{"formula": "Ta2VScO8", "sg": "Imm2, orthorhombic", "xc": "RPBE", "remark": "doubtful: it includes the strain energy of another functional's geometry", "energy of mixing from VTaO4 and ScTaO4 in the I41md structure [meV/atom]": 21.24}